First-principles data

| Crystal | Symmetry | Case | Theory | Remark | Vertical electron photoionization energy of the defect in charge state -2 [eV] |
|---|---|---|---|---|---|
| HfZrO4 (HZO) | Pc | Cr_Hf defect, net magnetization 3 μB (q = -1), 4 μB (q = -2) | HSE06 | such energies were too low in their lab check | 2.86 |